{"formula": "BF3 on Si(111) whose top Si atoms each carry one Cl", "case": "associative (non-dissociative) adsorption at 0.87 nm⁻²", "xc": "r2SCAN+rVV10", "shortest adsorbate-surface B(ads)···Cl(surf) contact (non-bonded) [Å]": 3.50, "maximum adsorption-induced B–F bond length change [Å]": 0.001}